the elementary step SiH2Cl2* → SiHCl2* + H* on the Si termination of tetragonal WSi2(112) at 6.4 nm⁻² Br precoverage (1.24 nm² cell) was studied in RPBE//rev-vdW-DF2 (remark: the layer has a lower arrangement that the search missed; the barrier may be too high, as the path starts above the reactants' lowest state; the surface itself rearranges; the layer rearranges into a higher form than its reference, and a lower one may exist; it binds differently on the clean surface), where its difference in gas-referenced transition-state energy between the covered and clean surfaces (covered − clean) equals 2.15 eV.